Computed values

CaAlCl6 in Fm-3m, #225 | HSE06 | density of states within about 0.2 eV of the Fermi level 0.899 states/eV per atom
HfZr3STe7 in P3m1, #156 | r2SCAN+D3(BJ) | volume 30 Å³ per atom
Co2Cu7Sn3 in Imm2, #44 | MACE-MPA-0 (machine-learned potential) | energy of formation 0.0 eV per atom
In3Al2As5 in R3m | PBEsol | energy of formation -0.3 eV per atom